When the γ-line for a rigid shift of 1/6[11-2] on the (111) plane of SiC [F-43m] (glide set, ε∥ = −2% (biaxial, in the slip plane, tension positive)) is calculated with PBEsol on r2SCAN geometries (remark: not checked against measurements), the unstable stacking fault energy (relaxed only along the normal) is 3181 mJ/m² and the fault energy after the whole slip (relaxed only along the normal) is -23.5 mJ/m².
We ran LDA on r2SCAN geometries on slip by 1/3[-1-123] on (11-22) in AlN [P63mc] (between atomic planes 1.01 Å apart) (remark: not checked against measurements) and found that its unstable stacking fault energy (relaxed only along the normal) is 3898 mJ/m².
We ran PBEsol on r2SCAN geometries on the γ-line for a rigid shift of 1/6[11-2] on the (111) plane of AlSb [F-43m] (glide set, ε∥ = −2% (biaxial, in the slip plane, tension positive)) (remark: not checked against measurements) and found that its unstable stacking fault energy (relaxed only along the normal) is 1157 mJ/m² and its fault energy after the whole slip (relaxed only along the normal) is 16.6 mJ/m².